With PBEsol, we obtain for delta-manganese orthogermanate(010) (9.3-Å-thick slab) (remark: not the ground state; doubtful: the result may have an error that comes from the set-up or the analysis) a largest spin moment on one atom of 4.171 μB.

Calculations on NbPd9Al2 in P4/mmm with HSE06 yield a density of states within about 0.4 eV of the Fermi level of 0.278 states/eV per atom.

With MS-B86bl, we obtain for a neutral Ti-site vacancy (next to 4 Mo and 10 Ti) in Ti4Mo in P-1 (30 atoms per supercell) a density of states within about 0.4 eV of the Fermi level of 1.340 states/eV per atom.

With LDA, we obtain for a substitutional Sb impurity at the Mo site (next to 3 S and 3 Se) in NbMo3S4Se4 in P-6m2 (16.7% Sb doping) a density of states within about 0.4 eV of the Fermi level of 0.272 states/eV per atom.